* ordered Mo0.5W0.5SiC2 (P3m1): MS-PBEl volume per atom 11.5 Å3/atom
* PbSi6C (P3m1): AM05 calculated band-gap energy 0.00 eV
* MgGa2HfO6 (R3), +1.2% axial strain in the [11-20] direction: DFT-r2SCAN static dielectric constant 15.3
* WMo2Cr (F-43m), -1.5% (001) biaxial strain: BEEF-vdW volume per atom 14.6 Å3/atom